First-principles data

| crystal | space group | case | functional | remark | result | experiment |
|---|---|---|---|---|---|---|
| Ge13C | I-4m2 | - | r2SCAN+SOC | doubtful: it includes the strain energy of another functional's geometry | formation energy from the elements 0.20 eV/atom | - |
| MgRuNi2C | P4/mmm | - | PET-OMat-S (machine-learned potential) | - | modulus of rigidity (Hill average) 97.12 GPa; E_Hill 248.0 GPa; single-crystal elastic constant C11 312.7 GPa; single-crystal elastic constant C12 108.8 GPa; single-crystal elastic constant C13 91.02 GPa; single-crystal elastic constant C33 479.6 GPa | - |
| In4B2As3Sb3 | P3m1 | on the lattice of Ga4B2As3Sb3 | DFT-PBEsol | without LO-TO splitting | highest Γ-point phonon frequency 648 cm-1 | - |
| BeMg2Zn2Te5 | R3m | uniaxial [1-100] strain of +1.2% | DFT-PBEsol | - | unit-cell parameter c 53.56 angstrom; theoretical density 4.751 g/cm³; average nearest-neighbor distance 2.612 angstrom; d_min(Te–first shell) 2.422 angstrom; maximum first-shell Te–neighbour separation r_max 2.784 angstrom; average Poisson strain -0.340 % | - |
| Na4Be4AsP3 | Imm2 | - | DFT-HSE06 | - | calculated band gap E_g 1.93 eV | - |
| Ba3NiO4 | I4/mmm | on the lattice of Ba3PtO4 | r2SCAN+rVV10 | - | calculated band gap E_g 1.80 eV | - |
| PbZn2SeTe2 | Cm | using the PbCd2SeTe2 cell parameters | DFT-PBEsol | - | lowest optical-branch frequency at the BZ center (negative for an imaginary mode) 38.29 cm-1 | - |
| La2Au2SbP | P3m1 | - | DFT-HSE06 | - | mean density of states in a window of roughly ±0.2 eV centred on E_F 0.265 states/eV per atom | - |
| BaO2 | Immm | - | DFT-PBEsol | - | formation energy from the elements -1.92 eV/atom | BaO2 (I4/mmm): formation enthalpy -628 kJ/mol |
| Heusler TiRu2Al | - | - | DFT-PBEsol | - | formation energy from the elements -0.74 eV/atom | - |
| ReIr3 | P63/mmc | - | DFT-PBEsol | - | cell volume per atom 14.1 Å³/atom | - |
| CdHg3ZnSe5 | Imm2 | external pressure of 2 GPa | DFT-HSE06 | - | calculated band gap E_g 0.62 eV | - |
| TaRuAl | Cmcm | - | DFT-PBEsol | - | mean density of states in a window of roughly ±0.2 eV centred on E_F 0.415 states/eV per atom; modulus of rigidity (Hill average) 93.53 GPa; E_Hill 245.3 GPa; isotropically averaged Drude plasma energy 3.754 eV; ⟨ρλ⟩ (orientational average) 17.00 10⁻¹⁶ Ω m²; VRH Poisson's ratio 0.311 | - |
| Nb2MoCo | P4/mmm | uniaxial [001] strain of +2.4% | DFT-HSE06 | - | mean density of states in a window of roughly ±0.2 eV centred on E_F 0.524 states/eV per atom; spin polarisation near the Fermi level 48.52 %; largest local magnetic moment (spin contribution) 1.901 μ_B; strain energy 7.988 meV per atom; axial stress under uniaxial loading (tensile positive) 6.370 GPa | - |
| Ni4AuIn3 | P4/mmm | - | DFT-PBEsol | - | mean density of states in a window of roughly ±0.2 eV centred on E_F 0.528 states/eV per atom | - |
| MgScTiCSn | Pmmm | uniaxial [010] strain of +1.5% | DFT-PBEsol | - | lowest optical-branch frequency at the BZ center (negative for an imaginary mode) 124.5 cm-1 | - |
| ZnAl2S4 | P-42m | - | r2SCAN+D3(BJ) | doubtful: it includes the strain energy of another functional's geometry | formation energy from the elements -1.25 eV/atom | - |
| high-temperature hexagonal BaAl2O4 | - | - | DFT (LDA) | doubtful: it includes the strain energy of another functional's geometry | formation energy from the elements -3.41 eV/atom | BaAl2O4 (P63): formation enthalpy -2327.6 kJ/mol (298 K) |
| La3In2Ge | P-3m1 | - | DFT-r2SCAN | - | mean density of states in a window of roughly ±0.2 eV centred on E_F 0.484 states/eV per atom; isotropically averaged Drude plasma energy 3.001 eV; ħω_p,ab 2.899 eV; intraband plasma frequency ω_p (E ∥ c) 3.193 eV; ⟨ρλ⟩ (orientational average) 28.44 10⁻¹⁶ Ω m²; bulk resistivity × MFP, basal plane 29.16 10⁻¹⁶ Ω m² | - |
| CoBiS | Pmn21 | - | PET-OMat-S (machine-learned potential) | - | bulk modulus 103 GPa | - |
| Ti4N3 | I4/mmm | - | OFR2 | - | mean density of states in a window of roughly ±0.2 eV centred on E_F 0.541 states/eV per atom | - |
| TiNbAl4 | F-43m | using the LuNbAl4 cell parameters | DFT-PBEsol | - | mean density of states in a window of roughly ±0.2 eV centred on E_F 0.537 states/eV per atom | - |
| Pb2Si2CGe3 | Cm | - | PET-OMAD-S (machine-learned potential) | - | elastic Debye temperature θ_D 249.6 K | - |
| Na2YScS4 | P-3m1 | - | DFT (LDA) | - | calculated band gap E_g 1.75 eV | - |